First-principles data

Calculations on Sn2PtS4Se2 (space group C2/m) ((100) in-plane biaxial strain of +1%, no out-of-plane cell relaxation) with evGW@r2SCAN yield a theoretical lowest direct band-gap energy E_dir of 2.199 eV.
Calculations on Sc2GeSe (space group C2/m) with r2SCAN yield an average volume per atom of 20.9 Å³ per atom.